Computed values

HSE06@PBE run on SnGeS₂Se₂ [Cm], two-dimensional crystal, 2-layer-thick film (remark: doubtful: the step to a band edge, which was taken from another method's bands, may not hold here) finished: computed smallest valence-to-conduction band gap at the same k-point = 1.022 eV
LDA run on GaAlP2 [P3m1], neutral Ga vacancy (site 1 of 3), 36-atom cell, from the pure elements (remark: doubtful) finished: E_f = 4.39 eV
PBE run on Si₃C [P4̄m2], phosphorus dopant on a silicon site (next to 2 C), site fraction 1/24 finished: DOS near EF (about ±0.4 eV) = 0.117 states/eV per atom
PBEsol run on A15 Ti₃Ir, cobalt dopant on an iridium site, site fraction 1/8 finished: unit-cell edge length a = 4.939 angstrom, ⟨dNN⟩ (dopant site, 12-fold coordination) = 2.736 angstrom, ΔV/V (per-atom volumes) = -0.707 %
PBE run on MgSiO₃ (magnesium metasilicate) [C2/m], silver dopant on a magnesium site, site fraction 1/6 finished: cell spin magnetic moment = 0.999 μ_B, max. atomic spin moment ms = 0.395 μ_B
PBE run on EuNi₂As₂ [I4/mmm], copper dopant on a nickel site, dopant: Cu, 25% finished: unit-cell edge length a = 4.111 angstrom, unit-cell parameter c = 10.30 angstrom, ⟨dNN⟩ (dopant site, 4-fold coordination) = 2.433 angstrom, ΔV/V (per-atom volumes) = 1.683 %
PET-OMat-S (machine-learned potential) run on ThRhGa [P6̄2m], (101̄0) surface plane, 6.1-Å-thick slab finished: specific surface energy = 1.27 J m-2
PBEsol run on MnRh [Pm3̄m], (110) surface plane, 12.7-Å-thick slab finished: magnetic moment = 2.04 μ_B/atom